First-principles data

DFT-PBEsol predicts that InGa5As6 in P3m1 has a frequency of the lowest Γ-point optical mode (negative values denote imaginary frequencies) of 33.25 1/cm.